Within PBEsol, a sheet of ordered W0.5Mo0.5O3 (+1% biaxial strain in its plane) is found to have a hole mass (harmonic mean over directions) of 1.209 m_e, an energy relative to the unstrained cell of 2.047 meV/atom and a mean in-plane stress, positive in tension of 2.128 N/m. A sheet of MoO3 was studied in PBE, where its hole mass (harmonic mean over directions) equals 1.252 m_e. MgGeZnO3 (P3m1) (on the lattice of MgCdZnO3) was studied in PBEsol (remark: doubtful), where its hole mass (harmonic mean over directions) equals 6.783 m_e. Within LDA, ZrPtGe (F-43m) is found to have a hole mass (harmonic mean over directions) of 0.411 m_e, a shear modulus (Hill average) of 65.56 GPa, a Young's modulus (Hill average) of 174.5 GPa, an elastic constant C11 of 236.2 GPa and an elastic constant C12 of 139.9 GPa. Ba2SrTi3O9 (Cmmm) (-1.6% uniaxial strain along [100]) was studied in r2SCAN (remark: doubtful), where its hole mass (harmonic mean over directions) equals 1.175 m_e. Within rev-vdW-DF2, orthorhombic ordered W0.25Mo0.75Te2 (Pmm2) (+2% uniaxial strain along [100], other dimensions held) is found to have a hole mass (harmonic mean over directions) of 1.404 m_e and a uniaxial stress, positive in tension of 2.334 GPa. Within GLLB-SC, monoclinic In2GaP3 (Cm) (-1.5% biaxial strain in the (001) plane) is found to have a hole mass (harmonic mean over directions) of 0.230 m_e. CsLiMoSe4 (F-43m) was studied in RPBE (remark: doubtful), where its hole mass (harmonic mean over directions) equals 1.164 m_e. MgZn3O4 (R3m) (-0.5% biaxial strain in the (10-10) plane) was studied in PBE, where its hole mass (harmonic mean over directions) equals 0.583 m_e, its energy relative to the unstrained cell equals 0.418 meV/atom and its mean in-plane stress, positive in tension equals -0.936 GPa. Within LDA, rhombohedral GaAl2B2N5 (R3m) is found to have a hole mass (harmonic mean over directions) of 0.709 m_e. trigonal ordered Mg0.5Zn0.5O (P3m1) (+0.8% uniaxial strain along [0001]) was studied in PBE, where its hole mass (harmonic mean over directions) equals 0.974 m_e, its energy relative to the unstrained cell equals 0.259 meV/atom and its uniaxial stress, positive in tension equals 0.974 GPa. WMoS3Se (P3m1) (-1% biaxial strain in the (0001) plane) was studied in rev-vdW-DF2, where its hole mass (harmonic mean over directions) equals 0.772 m_e. orthorhombic Al3PAsBi (Imm2) was studied in PBEsol (remark: doubtful), where its hole mass (harmonic mean over directions) equals 0.168 m_e. hexagonal GaY5N6 (P-6m2) was studied in PW91, where its hole mass (harmonic mean over directions) equals 0.318 m_e. Within PBE+D3(BJ), rhombohedral ordered InTe0.25Se0.25S0.5 (R3m) (+1.12% shear strain between [1-100] and [0001]) (remark: doubtful: the gap is so narrow that the bands may be inverted) is found to have a hole mass (harmonic mean over directions) of 0.513 m_e. monoclinic CuC5N3H4S (P2_1) was studied in PBE+D3(BJ), where its hole mass (harmonic mean over directions) equals 1.520 m_e.